Task: estimate the DFT-r2SCAN result for TaAu3Zn2 [P4/mmm, No. 123].
Answer: magnitude of the Zn quadrupole coupling constant 1.68 MHz and max. NQR freq. (Zn) 0.505 MHz

Q: What does DFT-r2SCAN give for TaOs3Be8 [P3m1, No. 156]?
A: The V/N is 10 Å3/atom.